With PBE, we obtain for tetragonal ordered AgAl₀.₅Ga₀.₅Te₂ (I-4) a conduction-band effective mass of 0.07 m_e. Calculations on CdI2-type GeI₂ (P-3m1) with rev-vdW-DF2 yield a conduction-band effective mass of 0.28 m_e. Calculations on YScTa2O8 (P2) with PBEsol (remark: doubtful) yield a conduction-band effective mass of 1.71 m_e. With TPSS, we obtain for r-BN (R3m) a conduction-band effective mass of 0.50 m_e. With PBE+D3(BJ), we obtain for an atomically thin sheet of monoclinic ordered WS₁.₅Se₀.₅ (P2/m) (1 layer) (remark: doubtful) a conduction-band effective mass of 0.42 m_e. Calculations on a sheet of Sb2Se3 (Pnma) (1 layer) with PBE+D3(BJ) (remark: doubtful) yield a conduction-band effective mass of 0.14 m_e. Calculations on monoclinic ordered Ge₀.₅Si₀.₅SO (C2) with PBEsol yield a conduction-band effective mass of 0.75 m_e. Calculations on tetragonal Hf₂ZrSnSi₄O₁₆ (P-4m2) with r2SCAN yield a conduction-band effective mass of 0.63 m_e. Calculations on Na2ZrSe3 (P-1) with PBEsol yield a conduction-band effective mass of 0.86 m_e. With PBEsol+U, we obtain for tetragonal ordered Zn₀.₅Cd₀.₅CuF₄ (I422) (remark: doubtful) a conduction-band effective mass of 4.20 m_e. Calculations on orthorhombic ordered CdS₀.₄Se₀.₄Te₀.₂ (Imm2) with rev-vdW-DF2 (remark: doubtful: the gap is so narrow that the bands may be inverted) yield a conduction-band effective mass of 0.06 m_e. Calculations on monoclinic YAlSc₄In₂N₈ (C2/m) with PBEsol yield a conduction-band effective mass of 0.38 m_e.